Simulation summary

Crystal & Symmetry & Theory & Remark & Result \\
\hline
C9H6N12S4Zn4 & R3m & r2SCAN + spin-orbit coupling & - & hole-band spin splitting 0.00 meV; spin splitting Δ$_{CB}$ 0.00 meV \\
ZrTi4Rh & C2/m & r²SCAN & - & formation energy -0.28 eV atom⁻¹ \\
tetragonal YNi$_4$Sb$_2$ & #136 & r²SCAN & - & number of electrons in occupied 5p states per Sb atom 3.7; Sb 5p-band center vs. E$_F$ (occupied states) -4.20 eV \\
monoclinic CsTiSnCl$_6$ & #5 & r2SCAN+U+rVV10 & - & magnetization M 0.11 Bohr magnetons per atom \\
MgTa4Pt5 & P4/mmm & r²SCAN & - & unscreened Drude plasma frequency ħω_p 5.34 eV; minimum Drude plasma frequency over polarization directions 3.48 eV; lowest plasmon frequency 14.68 eV; localized surface plasmon resonance quality factor −ε$_1$/ε$_2$ at 633 nm 0.25; solar-weighted absorptance of an optically thick sample 36 %; VLT (10 nm film) 19 % \\
orthorhombic Sr$_2$Au$_3$Zn$_5$ & #72 & r²SCAN & - & resistivity–mean free path product along the worst axis 21.8 ×10⁻¹⁶ Ω m² \\
orthorhombic HfNb$_3$B$_4$ & #25 & r²SCAN & - & N(E$_F$) with SOC 0.23 per eV per atom; cohesive energy per atom with spin-orbit coupling (SOC) 7.07 eV atom⁻¹ \\
LaFeIn2 & Cmcm & r²SCAN & - & number of electrons in occupied 5d states per La atom 2.2; La 5d-band center vs. E$_F$ (occupied states) -1.94 eV; number of electrons in occupied 4f states per La atom 0.1; La 4f-band center vs. E$_F$ (occupied states) -1.31 eV; number of electrons in occupied 3d states per Fe atom 6.6; Fe 3d-band center vs. E$_F$ (occupied states) -2.64 eV \\
monoclinic Cu$_3$Au$_2$Zn$_2$ & #12 & r²SCAN & - & elastic constant C$_{11}$ 183 GPa; elastic constant C$_{12}$ 118 GPa; elastic constant C$_{13}$ 121 GPa; elastic constant C$_{22}$ 221 GPa; elastic constant C$_{23}$ 83.0 GPa; elastic constant C$_{33}$ 194 GPa \\
rhombohedral Cu$_6$Si & #166 & r²SCAN & - & lightness in the CIE L*a*b* color space 79; a* (CIELAB colour) 2; colour coordinate b* 5; C* (CIELAB color) 6 \\
orthorhombic AcPO & #63 & r²SCAN & - & N(E$_F$) with SOC 0.20 per eV per atom \\
tetragonal ZnCrN$_2$ & #122 & r²SCAN & - & free-carrier plasma frequency 0.99 eV; Fermi-surface rms average of v$_F$ 1.96 ×10⁵ m/s; resistivity–mean free path product (ρλ) 104 ×10⁻¹⁶ Ω m²; ω$_p$,min 0.77 eV; ω$_p$,max 1.08 eV; ρ × λ (best axis) 85.8 ×10⁻¹⁶ Ω m² \\
TbSb2O4Cl & P4/mmm & r2SCAN shifted to the HSE06 gap & 4f levels left out & theoretical absorption onset energy minus bandgap 0.81 eV; direct absorption onset at α = 10 μm⁻¹ 3.95 eV; direct optical absorption coefficient α at λ = 589 nm 0.00 per μm; ideal solar conversion efficiency of a 0.5 micron thick PV cell without phonon-assisted absorption 7.3 % \\
orthorhombic Nb$_2$NiTe$_5$ & #63 & r2SCAN+rVV10 & - & N(E$_F$) with SOC 0.27 per eV per atom \\
C12H4O2S5 & P-1 & r2SCAN+rVV10 & - & energy offset between the first and second valence bands 0.77 eV \\
monoclinic Tl$_2$Mn$_3$Cl$_8$ & #12 & r2SCAN+U+rVV10 & - & formation energy -1.48 eV atom⁻¹ \\